First-principles data

According to r²SCAN, monoclinic Zr₄N₅ (C2/m, #12) has a V/N of 13.2 Å^3/atom. According to r²SCAN, Fe3Al3Ge4 (Im-3m) has a ρ of 5.94 g/cm³, an E_compound − E_competing phases of 204 meV per atom, an atomization energy per atom of 3.97 eV atom⁻¹ and an electronic DOS g(EF) of 0.31 per eV per atom.